[rVV10] 1T-TiS2, substitutional Ce impurity at the Ti site (CeTi), 1 in 9: density of states N(E) averaged over approximately E_F ± 0.4 eV = 0.245 states/eV per atom
[hybrid DFT (HSE06)] monoclinic K3Ba6BiSb2O3 (C2/m, monoclinic): ρ = 5.162 g/cm³, nearest-neighbor distance averaged over all atoms = 2.893 Å, a = 13.06 Å, unit-cell parameter b = 7.643 Å, c = 9.296 Å, lattice angle β of the conventional cell = 91.14 °
[HSE12s] orthorhombic CaTi2O4 (Cmcm, orthorhombic), substitutional vanadium impurity at the Ti site, 1 in 12: cell spin magnetic moment = 1 Bohr magnetons, largest local spin magnetic moment μ_spin = 2.238 Bohr magnetons
[HSE06+BSE] LaH2Cl (R-3m), sheet, 1 layer (remark: doubtful): ground-state direct-exciton binding energy = 0.838 eV, energy of the lowest optically active exciton = 2.993 eV